{"compound": "AgFe(SeO₃)₂", "space_group": "No. 33", "method": "r2SCAN+U", "average iron spin moment with its induced spin polarisation included [μ_B]": 5}
{"compound": "Na2FeAlSi4O12", "space_group": "C2", "method": "r2SCAN+U", "average iron spin moment with its induced spin polarisation included [μ_B]": 5}
{"compound": "SnVI4", "space_group": "C2/m", "method": "r2SCAN+U+rVV10", "average vanadium spin moment with its induced spin polarisation included [μ_B]": 3}
{"compound": "Cu3NiS4", "space_group": "I-42m", "method": "r²SCAN", "average nickel spin moment with its induced spin polarisation included [μ_B]": 1.48}
{"compound": "SnIrO₄", "space_group": "No. 65", "method": "r²SCAN", "average iridium spin moment with its induced spin polarisation included [μ_B]": 0.91}
{"compound": "BaMnS2", "space_group": "Pnma", "method": "r²SCAN", "average manganese spin moment with its induced spin polarisation included [μ_B]": 4.77}
{"compound": "Ca₂TaVO₆", "space_group": "No. 2", "method": "r2SCAN+U", "average vanadium spin moment with its induced spin polarisation included [μ_B]": 2}
{"compound": "CaWSbO6", "space_group": "C2/c", "method": "r2SCAN+U", "average tungsten spin moment with its induced spin polarisation included [μ_B]": 1}
{"compound": "cubic MnZrF6", "space_group": "Fm-3m", "method": "r2SCAN+U", "average manganese spin moment with its induced spin polarisation included [μ_B]": 5}
{"compound": "CaLaFeCrO₆", "space_group": "No. 7", "method": "r2SCAN+U", "average iron spin moment with its induced spin polarisation included [μ_B]": 5, "average chromium spin moment with its induced spin polarisation included [μ_B]": 2}
{"compound": "Sr₂MnTaO₆", "space_group": "No. 139", "method": "r2SCAN+U", "average manganese spin moment with its induced spin polarisation included [μ_B]": 4}
{"compound": "KMnICl2", "space_group": "P21/m", "method": "r2SCAN+U+rVV10", "average manganese spin moment with its induced spin polarisation included [μ_B]": 5}